DFT results

diamond cubic elemental silicon, substitutional nickel, charge -1, spin 1/2, about Cs symmetry, nucleus: Ni with 4 Si at 2.23 to 2.27 Å, part of the defect and with the most spin | r²SCAN on HSE06 geometries (remark: not the lowest state that a search found; the ground state is unsure) | net unpaired spin inside the atomic Voronoi polyhedron 0.418 electrons
monoclinic hafnium(IV) oxide in P2<sub>1</sub>/c, silicon-vacancy pair (Si<sub>Hf</sub>–V<sub>O</sub>), charge -1, spin 1/2, on the O site with 3 Hf at a mean 2.08 Å, about C1 symmetry, nucleus: Hf with 7 O at 2.03 to 2.25 Å, 3.41 Å from the atom with the most spin | r²SCAN on HSE06 geometries | net unpaired spin inside the atomic Voronoi polyhedron 0.010 electrons
4H-carborundum in P6<sub>3</sub>mc, manganese-on-silicon substitution, 4H polytype, charge -1, spin 2, on the quasi-cubic site of Si, about Cs symmetry, nucleus: Mn with 4 C at 2.01 to 2.04 Å, part of the defect and with the most spin | HSE06 | net unpaired spin inside the atomic Voronoi polyhedron 3.854 electrons | N<sub>s</sub>↑ − N<sub>s</sub>↓ in the atom's PAW sphere 0.029 electrons | atomic p spin population ρ<sub>p</sub> (PAW sphere) 0.059 electrons | d-orbital spin population in the atom's PAW sphere 3.631 electrons